At the r2SCAN level, MgCdPd3Si (R3m) (-1.6% uniaxial strain along [1-100]) shows a wavenumber of the lowest-lying optical phonon at the Brillouin zone centre (negative if imaginary) of -43.56 1/cm.

At the r2SCAN level, SrAs (Immm) (remark: without LO-TO splitting) shows a highest-frequency Γ mode without LO–TO splitting of 252 1/cm.